First-principles data

compound, system, method, remark, result
clean Cu(111), "reaction [C5H7O2]* + Ru(chd)(CO)3 → [C5H7O2]Ru(chd)(CO)2* + CO (Ru(chd)(CO)3 = tricarbonyl(1,3-cyclohexadiene)ruthenium) at a full inhibitor layer of acetylacetone (enol) (bound by Hacac → C5H7O2* + ½ H2; 2.7 per nm²), slab cell with a surface area of 1.48 nm²", r2SCAN+rVV10, "not checked against measurements; a structure isn't fully relaxed; from a constrained structure, not a true saddle", saddle-point energy relative to the isolated reactants 1.83 eV; barrier height measured from the adsorbed state 2.19 eV
amorphous Al2O3 with 7.2 OH per nm², "reaction O-H* + MoCl5 → O-MoCl4* + HCl at a full inhibitor layer of FC6H4NH2 (bound by FC6H4NH2 + OH* → C6H5NF* + H2O; 3.6 per nm²), less one molecule per cell,, 1.11 nm² cell", r2SCAN+rVV10, not checked against measurements; one patch of a glass that a learned potential made; the slab has a lower form, "saddle-point energy relative to the isolated reactants -0.34 eV; barrier height measured from the adsorbed state 1.21 eV; ΔE‡ shift of the TS level by the inhibitor (inhibited − uninhibited, best site on each) 0.97 eV"
amorphous SiO2 surface bearing 4.1 OH groups per nm², "reaction O-H* + MoCl5 → O-MoCl4* + HCl at a full inhibitor layer of (dimethylamino)dimethyl(3,3,3-trifluoropropyl)silane (bound by SiMe2(C2H4CF3)(NMe2) + H* → SiC5H10F3* + C2H7N; 2.1 per nm²), less one molecule per cell,, slab cell with a surface area of 1.45 nm²", r2SCAN+rVV10, not checked against measurements; one patch of a glass that a learned potential made; the slab has a lower form, "saddle-point energy relative to the isolated reactants -0.05 eV; barrier height measured from the adsorbed state 0.84 eV; ΔE‡ shift of the TS level by the inhibitor (inhibited − uninhibited, best site on each) 0.36 eV; ΔE, separated reactants → adsorbed products -0.46 eV; reaction energy from the separated reactants to the separated products -0.38 eV"
"TiN (100), bare", "reaction [C2H5S]* + MoCl5 → Cl* + [C2H5S]MoCl4* at a full inhibitor layer of diethyl disulfide (bound by Et2S2 → 2 C2H5S*; 2.8 per nm²), less one molecule per cell,, slab cell with a surface area of 1.78 nm²", r2SCAN+rVV10, "not checked against measurements; from a constrained structure, not a true saddle", saddle-point energy relative to the isolated reactants -3.79 eV
silicon (100)-(2×1) surface in which every dimer carries one NH2 group and one hydrogen atom (NH2 always on the same side of the row), "reaction [C4H9S]* + HfCl4 → Cl* + [C4H9S]HfCl3 at a full inhibitor layer of butanethiol (bound by BuSH + NH2* → C4H9S* + NH3; 3.4 per nm²), less one molecule per cell,, slab cell with a surface area of 1.18 nm²", rev-vdW-DF2//r2SCAN+rVV10, not checked against measurements; an unconfirmed saddle, saddle-point energy relative to the isolated reactants -0.09 eV; barrier height measured from the adsorbed state 1.23 eV
amorphous HfO2 surface bearing 6.7 OH groups per nm², "reaction O-H* + Hf(NMe2)4 → O-Hf(NMe2)3* + HNMe2 (Hf(NMe2)4 = tetrakis(dimethylamido)hafnium) at a full inhibitor layer of pinacolborane (bound by HBpin + H* → BC6H12O2* + H2; 3.3 per nm²), less one molecule per cell,, slab cell with a surface area of 1.19 nm²", optB88-vdW//r2SCAN+rVV10, "not checked against measurements; a surface atom is drawn up, over an unknown barrier; an unconfirmed saddle; one patch of a glass that a learned potential made", "saddle-point energy relative to the isolated reactants 1.50 eV; barrier height measured from the adsorbed state 2.80 eV; ΔE‡ shift of the TS level by the inhibitor (inhibited − uninhibited, best site on each) 3.51 eV"
clean Ru(0001), "reaction Hf(MeCp)2Me2 → C14H19Hf* + H* (by C-H scission; Hf(MeCp)2Me2 = dimethylbis(methylcyclopentadienyl)hafnium) at a full inhibitor layer of (dimethylamino)trimethylsilane (bound by SiMe3(NMe2) → SiC5H14N* + ½ H2; 1.9 per nm²), slab cell with a surface area of 1.57 nm²", optB88-vdW//r2SCAN+rVV10, "not checked against measurements; the inhibitors move aside, over an unknown barrier", "saddle-point energy relative to the isolated reactants 0.68 eV; barrier height measured from the adsorbed state 1.59 eV; ΔE‡ shift of the TS level by the inhibitor (inhibited − uninhibited, best site on each) 2.34 eV; ΔE, separated reactants → adsorbed products 0.09 eV"
clean W(110), "reaction SiH2I2 → SiH2I* + I* at a full inhibitor layer of butanethiol (bound by BuSH → C4H9S* + ½ H2; 6.1 per nm²), less one molecule per cell,, slab cell with a surface area of 1.48 nm²", optB88-vdW//r2SCAN+rVV10, "not checked against measurements; the inhibitors move aside, over an unknown barrier; the reference layer relaxed to a lower form; the top may be a constrained point on the way into the layer", saddle-point energy relative to the isolated reactants -0.36 eV
clean Mo(110), "reaction Si(OH)(OtBu)3 → Si(OtBu)3* + OH* (Si(OH)(OtBu)3 = tris(tert-butoxy)(hydroxy)silane) at a full inhibitor layer of aniline (bound by aniline → C6H6N* + ½ H2; 2.6 per nm²), slab cell with a surface area of 1.54 nm²", optB88-vdW//r2SCAN+rVV10, "not checked against measurements; an unconfirmed saddle; the inhibitors move aside, over an unknown barrier", "saddle-point energy relative to the isolated reactants 2.23 eV; barrier height measured from the adsorbed state 3.40 eV; ΔE‡ shift of the TS level by the inhibitor (inhibited − uninhibited, best site on each) 3.94 eV"
"amorphous WO3 surface bearing 4.1 OH groups per square nanometer, a model of the native oxide on W metal", "reaction C5H13O3Si* + H2 → C5H14O3Si + H* at a full inhibitor layer of trimethoxy(propyl)silane (bound by Si(nPr)(OMe)3 + H* → SiC5H13O2* + CH4O; 2.0 per nm²), slab cell with a surface area of 1.46 nm²", rev-vdW-DF2//r2SCAN+rVV10, r2SCAN+rVV10 missed its lab check on layers' densities and losses; one patch of a glass that a learned potential made; the reference surface relaxed to a lower form, "saddle-point energy relative to the isolated reactants 1.98 eV; ΔE, separated reactants → adsorbed products 1.45 eV; reaction energy from the separated reactants to the separated products 2.12 eV; energy of desorption of the volatile product 0.67 eV"
a-Si3N4 with an areal density of 4.3 per nm² for NH2 and 4.3 per nm² for NH, "reaction N-H* + Hf(NMe2)4 → N-Hf(NMe2)3* + HNMe2 (Hf(NMe2)4 = tetrakis(dimethylamido)hafnium) at a full inhibitor layer of phenol (bound by phenol → C6H5O* + H*; 1.7 per nm²), less one molecule per cell,, slab cell with a surface area of 1.16 nm²", ωB97M-V//r2SCAN+rVV10, not checked against measurements; its edge-sharing tetrahedra may be unusually reactive; one patch of a glass that a learned potential made; the slab has a lower form, "saddle-point energy relative to the isolated reactants -0.81 eV; barrier height measured from the adsorbed state 0.40 eV; ΔE‡ shift of the TS level by the inhibitor (inhibited − uninhibited, best site on each) 0.17 eV; ΔE, separated reactants → adsorbed products -1.60 eV; reaction energy from the separated reactants to the separated products -1.33 eV"